Computed values

InScN2 (indium scandium nitride) in P3m1, at a pressure of 6 GPa by DFT-PBE => static dielectric constant 12.7
AlGaV2Se8 (aluminum gallium vanadium selenide) in C2, under biaxial strain of -0.75% in the (001) plane by DFT-PBEsol => longest distance from Se to its first shell of neighbours 2.426 Å, strain normal to the (001) plane 0.504 %